First-principles data

Calculations on Ag₂Zn₄AlGaO₈ (space group #38) with PBEsol+D3(BJ) (remark: doubtful: it includes the strain energy of another functional's geometry) yield an energy of mixing from AgZn2AlO4 and AgZn2GaO4 in the I-42m structure of 1.351 meV/atom.